Calculated properties

We ran DFT (PBEsol) on K2MgAlGe2 in P-4m2 and found that its ΔHf is -0.19 eV/atom.
When CdZr4N3 in P63/mmc is calculated with r2SCAN meta-GGA, the ΔHf is -1.50 eV/atom.
We ran r2SCAN meta-GGA on Al in Cm and found that its ΔHf is 0.06 eV/atom.
We ran r2SCAN meta-GGA on Hf12TlPbGe4C6 in P-6 and found that its ΔHf is -0.82 eV/atom.
We ran r²SCAN+rVV10 on Cs3SbO4 in Pmmn and found that its ΔHf is -1.76 eV/atom.
We ran r²SCAN+rVV10 on GaAlGeSiSe2 in R-3m and found that its ΔHf is -0.51 eV/atom.
When NiHf3S6 in R3 is calculated with r2SCAN meta-GGA, the ΔHf is -1.62 eV/atom.
When Ni3Os2Al6 in Immm is calculated with r2SCAN meta-GGA, the ΔHf is -0.59 eV/atom.
We ran r²SCAN+rVV10 on ZnAu3O4 in R-3m and found that its ΔHf is -0.38 eV/atom.
We ran r2SCAN meta-GGA on TmCo4Sn6 in I-42m and found that its ΔHf is -0.12 eV/atom.
We ran r2SCAN meta-GGA on Ra2OsO6 in Pnnm and found that its ΔHf is -2.05 eV/atom.
We ran r2SCAN meta-GGA on CsAuSn15Te15 in P1 and found that its ΔHf is -0.27 eV/atom.
We ran r2SCAN meta-GGA on InSn4Sb in R-3m and found that its ΔHf is 0.05 eV/atom.
When calcium magnesium nitride (CaMg2N2) in P-3m1 is calculated with r²SCAN+rVV10, the ΔHf is -1.03 eV/atom.
When CdGe2O5 in C2/c is calculated with r2SCAN meta-GGA, the ΔHf is -1.70 eV/atom.
When Ga6As4O15 in P63mc is calculated with r2SCAN meta-GGA, the ΔHf is -1.69 eV/atom.
We ran r²SCAN+rVV10 on Ga38As33 in P31m and found that its ΔHf is -0.34 eV/atom.
We ran r2SCAN meta-GGA on Sc6Ni12IrPt3Si7 in R3m and found that its ΔHf is -0.83 eV/atom.
We ran r2SCAN meta-GGA on U4Ru7Ge6 in Im-3m and found that its ΔHf is -0.58 eV/atom.
When Ag3NSeO3 in R3c is calculated with HSE06 hybrid DFT, the ΔHf is -0.03 eV/atom.
When Zn6Ga2O9 in P-31m is calculated with r2SCAN meta-GGA, the ΔHf is -1.64 eV/atom.
We ran r²SCAN+rVV10 on Sr9Bi2Te6 in P-31m and found that its ΔHf is -1.69 eV/atom.
When K2P3 in Fmmm is calculated with r²SCAN+rVV10, the ΔHf is -0.56 eV/atom.
When CuIn15O24 in R-3 is calculated with r2SCAN meta-GGA, the ΔHf is -1.76 eV/atom.
When La3Y2Hf5N10 in R3m is calculated with r2SCAN meta-GGA, the ΔHf is -1.85 eV/atom.
When SnGeO4 in P21/c is calculated with r2SCAN meta-GGA, the ΔHf is -1.80 eV/atom.
When Heusler TiMnCo2 in Fm-3m is calculated with r2SCAN meta-GGA, the ΔHf is -0.38 eV/atom.
As measured, Ca3Si2O7 (rankinite, P21/c) has a formation enthalpy of -3949 kJ/mol (298.15 K). We ran r2SCAN meta-GGA on Ca3Si2O7 in Ima2 and found that its ΔHf is -3.31 eV/atom.
We ran r²SCAN+U on Ca16SmCu31O64 in P-1 and found that its ΔHf is -1.53 eV/atom.
When CsLiWS4 in I-4 is calculated with HSE06+D3, the ΔHf is -0.99 eV/atom.
When LuNi2O5 in Pbam is calculated with r²SCAN+U, the ΔHf is -1.85 eV/atom.
We ran r2SCAN meta-GGA on Fe2NiPd in Pmma and found that its ΔHf is -0.04 eV/atom.